First-principles data

According to HSE06 hybrid DFT, Ru3RhAl4 (I4/mmm) (remark: doubtful: it includes the strain energy of another functional's geometry) has a formation energy from the elements of -1.00 eV atom⁻¹.
According to PET-OMat-S (machine-learned potential), W6Mo3Cr3C7N5 (P1) has a formation energy from the elements of -0.20 eV atom⁻¹.
According to r2SCAN meta-GGA, Zr5NbAu2 (P-4m2) has a formation energy from the elements of -0.35 eV atom⁻¹.
According to DFT-LDA, HfZrTiN2 (Cm) (remark: doubtful: it includes the strain energy of another functional's geometry) has a formation energy from the elements of -1.80 eV atom⁻¹.
At the GGA-PBEsol level, Pt3Pd2Cu (P-3m1) shows a formation energy from the elements of -0.07 eV atom⁻¹.
At the r2SCAN meta-GGA level, CdHg6SeTe2S4 (Cm) shows a formation energy from the elements of -0.28 eV atom⁻¹.
According to PET-OMat-S (machine-learned potential), Rb2CuAuI4Br2 (Fmmm) has a formation energy from the elements of -0.86 eV atom⁻¹.
According to HSE06 hybrid DFT, NiSe4S2F2 (Cm) (remark: doubtful: it includes the strain energy of another functional's geometry) has a formation energy from the elements of -0.53 eV atom⁻¹.
According to GGA-PBEsol, RuPt5Ag4Cu4 (P1) has a formation energy from the elements of 0.03 eV atom⁻¹.
At the HSE06 hybrid DFT level, MgRh2Zn3 (P21/m) (remark: doubtful: it includes the strain energy of another functional's geometry) shows a formation energy from the elements of -0.51 eV atom⁻¹.
At the r2SCAN meta-GGA level, Ru2PdNiSiGe3 (Cm) shows a formation energy from the elements of -0.35 eV atom⁻¹.
At the GGA-PBEsol level, NbIr (P21/m) shows a formation energy from the elements of -0.52 eV atom⁻¹.
According to DFT-LDA, Zn3CdHg2O6 (Cm) (remark: doubtful: it includes the strain energy of another functional's geometry) has a formation energy from the elements of -1.17 eV atom⁻¹.
At the MACE-MPA-0 (machine-learned potential) level, RuSnPb7 (P-6) shows a formation energy from the elements of 0.12 eV atom⁻¹.
At the HSE06 hybrid DFT level, Ca4Au5In (P4/mmm) (remark: doubtful: it includes the strain energy of another functional's geometry) shows a formation energy from the elements of -0.62 eV atom⁻¹.
According to rSCAN, SnPtS2Se2 (C2/m) (remark: doubtful: it includes the strain energy of another functional's geometry) has a formation energy from the elements of -0.46 eV atom⁻¹.
According to r2SCAN meta-GGA, TaNb2O6 (P42/mnm) has a formation energy from the elements of -2.81 eV atom⁻¹.
According to revTPSS, PbGe3 (I-42d) (remark: doubtful: it includes the strain energy of another functional's geometry) has a formation energy from the elements of 0.19 eV atom⁻¹.
According to HSE06 hybrid DFT, AgIn4AlTe8 (P-42m) has a formation energy from the elements of -0.45 eV atom⁻¹.
At the HSE06 hybrid DFT level, InAl5As6 (C2) (remark: doubtful: it includes the strain energy of another functional's geometry) shows a formation energy from the elements of -0.59 eV atom⁻¹.
At the MS1 level, ZrTi3Se8 (P2/m) (remark: doubtful: it includes the strain energy of another functional's geometry) shows a formation energy from the elements of -1.22 eV atom⁻¹.
At the optB86b-vdW level, CuPdAu10 (C2/m) (remark: doubtful: it includes the strain energy of another functional's geometry) shows a formation energy from the elements of -0.02 eV atom⁻¹.
According to HSE06 hybrid DFT, Zn2Mg2S3Se (Pmm2) has a formation energy from the elements of -1.20 eV atom⁻¹.
According to PET-MAD-S 1.6 (machine-learned potential), Mg2Zn3S4Se (I-4m2) has a formation energy from the elements of -1.23 eV atom⁻¹.